formula  space group  system  functional  remark  result  experiment
BiSbCl6  #143  -  HSE06+D3  -  cell volume per atom 28 Å^3/atom  -
CaHfZrPd2  #107  -  DFT-r2SCAN  -  formation energy -0.6 eV per atom  -
SnO containing 10^17 Na atoms/cm³, grown at 295 °C and anion richness 1 (0 = anion-poor, 1 = anion-rich)  -  -  HSE (33% exact exchange) with charged-cell correction  -  acceptor binding energy 0.0606 eV  -
CsSbO3  #148  -  HSE06+D3  -  formation energy -1.6 eV per atom  -
alpha-GeSe  Pnma  -  r2SCAN+D4  -  theoretical density 5.22 g/cm³; E_compound − E_competing phases 18 meV atom⁻¹  density 5.52 g/cm³ (orthorhombic)
ZnW2O2S5  #5  -  r2SCAN+D4  -  formation energy -0.9 eV per atom  -
LaCoCu  #187  -  DFT-PBE  -  magnetic moment 0.0 μB/atom  -
Ra5Cl2F8  R3m  -  DFT-r2SCAN  -  formation energy -3.8 eV per atom  -
GaSb, doped with 10^18.5 cm⁻³ Zn, grown at 700 °C with anion share 0.85  -  -  HSE (33% exact exchange) with PBEsol spin-orbit shift  -  acceptor binding energy 0.0106 eV  -
Ba2TaMo3P4  P42/mcm  (001) surface  DFT-PBE  -  surface formation energy 0.6 J/m²  -
Li2HfBr6  R-3  -  DFT-HSE06  -  calculated bandgap 4.3 eV  -
K2Ag2Mg3Br10  #12  -  r2SCAN+rVV10  -  theoretical density 4.30 g/cm³; E_compound − E_competing phases 40 meV atom⁻¹; E_coh 3.12 eV per atom  -
Lu2HfO4I2  P-3m1  (0001) surface  r2SCAN+D4  -  surface formation energy 0.1 J/m²  -
HO–Si–Si(O)–Cl surface dimer  -  -  DFT-PBE  -  strain and crowding energy E_strain+crowding 0.98 eV per dimer  -
Li2CdCl4  #74  -  DFT-r2SCAN  -  magnetic moment 0.0 μB/atom  -
Ba2YInSe5  #36  -  r2SCAN+rVV10  -  theoretical density 5.40 g/cm³; E_compound − E_competing phases -9 meV atom⁻¹; E_coh 4.70 eV per atom  -
scheelite strontium tungstate  #88  -  DFT-r2SCAN  -  magnetic moment 0.0 μB/atom  -
zinc selenide  #129  -  r2SCAN+rVV10  -  formation energy -0.6 eV per atom  ZnSe (F-43m): formation enthalpy -163.2 kJ/mol, or -0.8457 eV/atom (298 K)
Pt3Cu/Pd(111), 250 °C, 10000 Pa  -  -  Ours   (PBE)  counted from water less hydrogen  energy of O(ads) 0.85 eV  -
SiO2 with the LAU topology at 290 K and 3 bar  -  20% Xe in Kr, emptied to 0.02 bar  Ours   (rVV10)  -  working capacity ΔN 0.143 mmol/g  -
ThPtGe3  #107  -  r2SCAN+rVV10  -  formation energy -0.6 eV per atom  -
LiSr2PdH5  #47  -  DFT-r2SCAN  -  formation energy -0.6 eV per atom  -
PbBiReO7  #148  -  r2SCAN+rVV10  -  formation energy -1.4 eV per atom  -
Li6O2Te  #227  -  DFT-r2SCAN  -  calculated minimum direct energy gap 4.13 eV  -